Computed values

Compound & Symmetry & Case & Theory & Result \\
\hline
AgCu2 & P-3m1 & (11-20) face, film thickness 6.7 Å & r2SCAN & mean distance to the nearest neighbour 2.492 Å; distance between the film's outermost nuclei 5.732 Å; shortest distance between two atoms 2.405 Å \\
Ba2TaS2Se2 & I4/mmm & (100) face, film thickness 9.5 Å & r2SCAN & mean distance to the nearest neighbour 2.678 Å; distance between the film's outermost nuclei 7.773 Å; shortest distance between two atoms 2.281 Å \\
RbSnCl3 (rubidium tin trichloride) & Amm2 & (010) face, film thickness 7.6 Å & PBEsol & mean distance to the nearest neighbour 2.723 Å; distance between the film's outermost nuclei 6.111 Å; shortest distance between two atoms 2.509 Å \\
InAl2As3 & Cc & (010) surface, 12.3 Å film & HSE06 & mean distance to the nearest neighbour 2.472 Å; distance between the film's outermost nuclei 10.71 Å; shortest distance between two atoms 2.413 Å \\
LaAgSb2 & P4/nmm & (100) face, film thickness 8.8 Å & r2SCAN & mean distance to the nearest neighbour 2.905 Å; distance between the film's outermost nuclei 7.306 Å; shortest distance between two atoms 2.697 Å \\
Sc2Fe3Si & P63/mmc & (10-10) face, film thickness 12.7 Å & PBEsol & mean distance to the nearest neighbour 2.491 Å; distance between the film's outermost nuclei 11.44 Å; shortest distance between two atoms 2.287 Å \\
MgYZn & P-62m & (10-10) surface, 6.4 Å film & r2SCAN & mean distance to the nearest neighbour 2.855 Å; distance between the film's outermost nuclei 4.960 Å; shortest distance between two atoms 2.744 Å \\
Pd3Te2 & - & film with its surfaces parallel to the (010) planes, thickness of about 11 Å, with substitution of the outermost Te by S & PBEsol & mean distance to the nearest neighbour 2.418 Å; height between the outermost atoms 7.906 Å; distance from a replaced site to the nearest atom of the rest of the film 2.276 Å \\
Zr3Au3Cu2 & P-62m & (10-10) face, film thickness 17.8 Å & r2SCAN & mean distance to the nearest neighbour 2.647 Å; distance between the film's outermost nuclei 16.37 Å; shortest distance between two atoms 2.530 Å \\
NbAu4 & R-3m & (10-11) face, film thickness 10.0 Å & r2SCAN & mean distance to the nearest neighbour 2.794 Å; distance between the film's outermost nuclei 9.764 Å; shortest distance between two atoms 2.719 Å \\
UMoC2 & Pnma & (001) face, film thickness 16.5 Å & r2SCAN & mean distance to the nearest neighbour 2.158 Å; distance between the film's outermost nuclei 15.82 Å; shortest distance between two atoms 1.972 Å \\
MgHf4InN2 & P-6m2 & (11-20) face, film thickness 4.8 Å & r2SCAN & mean distance to the nearest neighbour 2.353 Å; distance between the film's outermost nuclei 3.312 Å; shortest distance between two atoms 2.059 Å \\
TaNb2Si6 & C222 & (001) face, film thickness 6.6 Å & r2SCAN & mean distance to the nearest neighbour 2.578 Å; distance between the film's outermost nuclei 4.456 Å; shortest distance between two atoms 2.555 Å \\
Ag2TcBr6 & R-3 & sheet, 1 layer & r2SCAN+rVV10 & mean distance to the nearest neighbour 2.575 Å; height between the outermost atoms 2.900 Å; lattice constant a 6.852 Å \\
Sc2Fe3Cu & P63/mmc & (10-10) face, film thickness 12.5 Å & r2SCAN & mean distance to the nearest neighbour 2.561 Å; distance between the film's outermost nuclei 11.42 Å; shortest distance between two atoms 2.343 Å \\
TiCoAs & Pnma & (010) face, film thickness 3.7 Å & r2SCAN & mean distance to the nearest neighbour 2.355 Å; distance between the film's outermost nuclei 2.638 Å; shortest distance between two atoms 2.354 Å \\
TiAl3-type VPt3 & - & (100) face, film thickness 5.8 Å & PBEsol & mean distance to the nearest neighbour 2.665 Å; distance between the film's outermost nuclei 3.806 Å; shortest distance between two atoms 2.638 Å \\
HfSb2 (hafnium diantimonide) & I4/mcm & (101) face, film thickness 9.0 Å & r2SCAN & mean distance to the nearest neighbour 2.871 Å; distance between the film's outermost nuclei 8.326 Å; shortest distance between two atoms 2.816 Å \\
MnPt2Ni9 & - & film with its surfaces parallel to the (0001) planes, thickness ≈ 12 Å, indexed as {111} in the underlying cubic cell, Pd substituted for the outermost Ni & PBEsol & mean distance to the nearest neighbour 2.512 Å; height between the outermost atoms 10.64 Å; distance from a replaced site to the nearest atom of the rest of the film 2.532 Å \\
KBaSb & P63/mmc & (10-10) face, film thickness 10.3 Å & r2SCAN & mean distance to the nearest neighbour 3.360 Å; distance between the film's outermost nuclei 8.794 Å; shortest distance between two atoms 3.304 Å \\
La2In & Pnma & (010) face, film thickness 5.5 Å & r2SCAN & mean distance to the nearest neighbour 3.360 Å; distance between the film's outermost nuclei 3.404 Å; shortest distance between two atoms 3.328 Å \\
TaV2N & C2/m & (010) surface, 4.4 Å film & r2SCAN & mean distance to the nearest neighbour 2.034 Å; distance between the film's outermost nuclei 2.283 Å; shortest distance between two atoms 1.975 Å \\
Tl5Cl3Br2 & C2/m & (010) face, film thickness 6.6 Å & HSE06 & mean distance to the nearest neighbour 3.012 Å; distance between the film's outermost nuclei 5.917 Å; shortest distance between two atoms 2.944 Å \\
GaAlBi2 & R3m & (11-20) surface, 11.2 Å film & r2SCAN & mean distance to the nearest neighbour 2.740 Å; distance between the film's outermost nuclei 9.570 Å; shortest distance between two atoms 2.717 Å \\